{"formula": "Ag4CdSn", "sg": "F-43m", "xc": "r2SCAN", "spin polarization of the current (negative for minority spin) [%]": 0.00, "lowest Drude plasma frequency in any crystal direction [eV]": 5.77, "highest Drude plasma frequency along any direction [eV]": 5.77, "electron mean free path–resistivity product λρ_0 [10⁻¹⁶ Ω m²]": 17.6, "resistivity–mean free path product along the most favorable axis [10⁻¹⁶ Ω m²]": 17.6, "resistivity–mean free path product along the least favorable axis [10⁻¹⁶ Ω m²]": 17.6}
{"formula": "triclinic IrTe₂", "sg": "No. 2", "xc": "r2SCAN+rVV10", "spin polarization of the current (negative for minority spin) [%]": 0.00, "Fermi velocity (RMS average) [10⁵ m/s]": 5.87, "lowest Drude plasma frequency in any crystal direction [eV]": 1.80, "electron mean free path–resistivity product λρ_0 [10⁻¹⁶ Ω m²]": 28.1, "resistivity–mean free path product along the most favorable axis [10⁻¹⁶ Ω m²]": 16.2, "resistivity–mean free path product along the least favorable axis [10⁻¹⁶ Ω m²]": 84.0}
{"formula": "Sc₃SiCl₃", "sg": "No. 214", "xc": "r2SCAN", "spin polarization of the current (negative for minority spin) [%]": 0.00, "lowest Drude plasma frequency in any crystal direction [eV]": 1.86, "highest Drude plasma frequency along any direction [eV]": 1.86, "electron mean free path–resistivity product λρ_0 [10⁻¹⁶ Ω m²]": 42.0, "resistivity–mean free path product along the most favorable axis [10⁻¹⁶ Ω m²]": 42.0, "resistivity–mean free path product along the least favorable axis [10⁻¹⁶ Ω m²]": 42.0}
{"formula": "Cu6Be2Si3", "sg": "Ibam", "xc": "r2SCAN", "spin polarization of the current (negative for minority spin) [%]": 0.00, "lowest Drude plasma frequency in any crystal direction [eV]": 3.78, "highest Drude plasma frequency along any direction [eV]": 4.98, "electron mean free path–resistivity product λρ_0 [10⁻¹⁶ Ω m²]": 16.2, "resistivity–mean free path product along the most favorable axis [10⁻¹⁶ Ω m²]": 13.2, "resistivity–mean free path product along the least favorable axis [10⁻¹⁶ Ω m²]": 20.8}